Simulation summary

Task: estimate the rVV10 result for Ge2S3Se (Pm) (in the Hf2S3Se lattice) (remark: doubtful: the gap is so narrow that the bands may be crossed or inverted).
Answer: theoretical band gap 0.12 eV

Q: What does r2SCAN give for AlGaTe5 (I-4)?
A: The static k value is 20.3.

Q: What does MACE-MPA-0 (machine-learned potential) give for GdCoGe3 (Fmm2)?
A: The maximum zone-centre vibrational frequency of the computational cell is 300.8 cm^-1.

Task: estimate the PBEsol+SOC result for LiFeZr2O6 (R3).
Answer: maximum site-projected spin moment 3.980 μ_B and maximum absolute local orbital moment 0.017 μ_B

Task: estimate the PBEsol result for MgCu2SnTeSe3 (Cm).
Answer: bulk modulus B0 57 GPa

Task: estimate the WC result for HfAuAl (P63/mmc).
Answer: volume 17.7 Å^3/atom

Q: What does r2SCAN give for RbLi2BiBr6 (R-3)?
A: The density is 3.705 g cm⁻³, the mean distance to the closest neighbouring atom is 2.820 angstrom, the a-axis lattice constant is 7.004 angstrom, the c is 24.93 angstrom and the mean nearest-neighbour (NN) distance of bromine for a coordination number of 3 is 2.812 angstrom.

Task: estimate the GFN1-xTB (tight binding) result for PtMo2S3Se3 (P3m1) (remark: doubtful: it relaxed to a cell whose proportions differ from the given one's by over 8%).
Answer: volume 18.6 Å^3/atom